Calculated properties

r2SCAN+rVV10 predicts that a surface O atom (bonded to 3 Al, and to Al of the adsorbate; 0.1 Å below the adsorbate-free surface's top heavy atom) beside intact adsorbed AlEt3 on clean (0001)-oriented α-Al₂O₃ surface (0.73 nm⁻² coverage) (remark: at best metastable, as a reacted form is lower) has a shortest O–Al bond length of 1.80 Å, an O-Al bond length (max) of 2.03 Å and a length of the O-Al bond to the adsorbed species of 1.87 Å.